Computed values

tetragonal ZrCo4Ge6(001) surface (space group I-42m, tetragonal), film thickness 12.8 Å | LDA (remark: doubtful: it includes the strain energy of another functional's geometry) | specific surface energy 1.6 J m⁻²
cubic MnFeAs(110) surface (space group F-43m, cubic), film thickness 9.6 Å | r²SCAN (remark: doubtful) | specific surface energy 1.3 J m⁻²
HfTiAuCu (space group P4mm), (110) surface, 9.3 Å film | HSE06 (remark: doubtful: it includes the strain energy of another functional's geometry) | specific surface energy 1.8 J m⁻²
tetragonal Hf2MoRu(110) surface (space group P4/mmm, tetragonal), film thickness 11.4 Å | PBEsol | specific surface energy 2.5 J m⁻²
tetragonal RhNi4(101) surface (space group I4/mmm, tetragonal), film thickness 10.0 Å | PET-OMat-S (machine-learned potential) | specific surface energy 2.3 J m⁻²
Ru2AuAl3 (space group P4/mmm), (110) surface, 4.3 Å film | r2SCAN+SOC (remark: doubtful: it includes the strain energy of another functional's geometry) | specific surface energy 1.9 J m⁻²
tetragonal ordered Ba0.5Sr1.5Zn(110) surface (space group P4mm, tetragonal), film thickness 5.5 Å | r2SCAN+SOC (remark: doubtful: it includes the strain energy of another functional's geometry) | specific surface energy 0.4 J m⁻²
monoclinic Sc2Se3(010) surface (space group P21/m, monoclinic), film thickness 5.7 Å | mBEEF (remark: doubtful: it includes the strain energy of another functional's geometry) | specific surface energy 0.8 J m⁻²
monoclinic In6Ga2Bi(010) surface (space group C2/m, monoclinic), film thickness 7.0 Å | LDA (remark: doubtful: it includes the strain energy of another functional's geometry) | specific surface energy 0.5 J m⁻²
tetragonal BeP2(001) surface (space group P41212, tetragonal), film thickness 12.7 Å | PET-OMat-S (machine-learned potential) | specific surface energy 0.7 J m⁻²
tetragonal Ru2Pt2NiAl5(110) surface (space group P4/mmm, tetragonal), film thickness 6.4 Å | MACE-MPA-0 (machine-learned potential) | specific surface energy 1.6 J m⁻²
trigonal Sc3HfC2Sb2(11-20) surface (space group P3m1, trigonal), film thickness 8.4 Å | N12 (remark: doubtful: it includes the strain energy of another functional's geometry) | specific surface energy 1.7 J m⁻²
hexagonal Fe3Al2Si(10-10) surface (space group P63/mmc, hexagonal), film thickness 8.3 Å | MACE-MPA-0 (machine-learned potential) | specific surface energy 1.8 J m⁻²
monoclinic K2VBr6(110) surface (space group C2/m, monoclinic), film thickness 11.7 Å | vdW-DF2 | specific surface energy 0.2 J m⁻²
orthorhombic SrAu2SiSe4(010) surface (space group I222, orthorhombic), film thickness 11.6 Å | PET-OMat-S (machine-learned potential) | specific surface energy 0.3 J m⁻²
ceria (CeO2), (111) slab, film thickness 9.3 Å | HSE06 | specific surface energy 0.8 J m⁻² [measured: CeO2 (Fm-3m): mean surface energy = 0.86 J/m² (surface enthalpy, hydrated surface, averaged over facets, calorimetry on nanoparticles)]
tetragonal RuRh2NiAl4(110) surface (space group P4mm, tetragonal), film thickness 10.5 Å | SevenNet-0 (machine-learned potential) | specific surface energy 1.8 J m⁻²
tetragonal MgSO4(110) surface (space group I41/amd, tetragonal), film thickness 9.3 Å | PBEsol | specific surface energy 0.4 J m⁻²
tetragonal Pt4NiAg(110) surface (space group P4/mmm, tetragonal), film thickness 7.8 Å | LDA (remark: doubtful: it includes the strain energy of another functional's geometry) | specific surface energy 2.6 J m⁻²
tetragonal SnTe3(110) surface (space group P4/nmm, tetragonal), film thickness 9.3 Å | LDA | specific surface energy 0.3 J m⁻²
YNbAsO (space group P4/nmm), (100) surface, 5.9 Å film | SevenNet-0 (machine-learned potential) | specific surface energy 1.1 J m⁻²
orthorhombic Fe2Pt3(100) surface (space group Fdd2, orthorhombic), film thickness 9.2 Å | PBEsol | specific surface energy 1.7 J m⁻²
trigonal Al2WO6(11-20) surface (space group P-31m, trigonal), film thickness 7.2 Å | HSE06 (remark: doubtful: the cell's symmetry or starting geometry may have kept it from a lower structure) | specific surface energy 1.4 J m⁻²
orthorhombic KIO2F2(100) surface (space group Pca21, orthorhombic), film thickness 8.3 Å | mBEEF (remark: doubtful: it includes the strain energy of another functional's geometry) | specific surface energy 0.3 J m⁻²
hexagonal ScMoC2(11-20) surface (space group P63/mmc, hexagonal), film thickness 4.7 Å | HSE06 (remark: doubtful: it includes the strain energy of another functional's geometry) | specific surface energy 2.7 J m⁻²
monoclinic Cs3BAs2(110) surface (space group C2/c, monoclinic), film thickness 6.7 Å | r²SCAN | specific surface energy 0.2 J m⁻²
hexagonal Gd2O2S(10-11) surface (space group P-3m1, trigonal), film thickness 11.8 Å | HISS (remark: doubtful: it includes the strain energy of another functional's geometry) | specific surface energy 1.8 J m⁻²
tetragonal Sc2MoO6(001) surface (space group P42/mnm, tetragonal), film thickness 18.5 Å | PBEsol | specific surface energy 1.3 J m⁻²
tetragonal Ga2GeBi(110) surface (space group I-42d, tetragonal), film thickness 8.5 Å | r2SCAN+SOC (remark: doubtful: it includes the strain energy of another functional's geometry) | specific surface energy 0.5 J m⁻²
tetragonal CsPb2F5(100) surface (space group I4/mmm, tetragonal), film thickness 11.8 Å | LDA (remark: doubtful: it includes the strain energy of another functional's geometry) | specific surface energy 0.4 J m⁻²
Pt2ZnGa2 (space group P4/mbm), (100) surface, 10.4 Å film | r2SCAN+SOC (remark: doubtful: it includes the strain energy of another functional's geometry) | specific surface energy 1.6 J m⁻²
tetragonal LaCoPdP2(110) surface (space group P4/nmm, tetragonal), film thickness 4.1 Å | HSE06 (remark: doubtful: it includes the strain energy of another functional's geometry) | specific surface energy 1.3 J m⁻²